- V_O–S pair near the amorphous Al₂O₃/β-Ga₂O₃(2̄01) heterointerface, d_int = 1.1 Å (in a-Al₂O₃, from interface #1): r2SCAN (remark: one site in one model; one charge is only metastable; the glass itself may hold the carrier; the passivant doesn't stay bonded at the defect; includes a wider rearrangement of the stack; the same calculation in HSE06 missed its lab check) thermodynamic transition level ε(+5/+4) relative to the β-Ga₂O₃ VBM 0.22 eV
- V_O near the a-SiO₂/β-Ga₂O₃(2̄01) interface, site with 3 Ga nearest neighbours, 1.0 Å into β-Ga₂O₃ from interface 1: r2SCAN (remark: one site in one model; the same calculation in HSE06 missed its lab check) thermodynamic transition level ε(+2/0) relative to the β-Ga₂O₃ VBM 1.54 eV